{"compound": "an O vacancy near the interface of HfO2/SiO2 on Si(001) (model 2)", "system": "3.1 Å into the amorphous HfO2 from interface 3, the second interface of SiO2 with HfO2, at a site bonded to 3 Hf", "method": "TASK", "remark": "one site in one model; one charge is only metastable; a nearby site is lower; a lower state of another sort isn't counted; includes a wider rearrangement of the stack; not converged with the cell's size; a lower structure may be missing; the same calculation in HSE06 missed its lab check", "transition level above valence band of Si (+2/+1) [eV]": 1.24}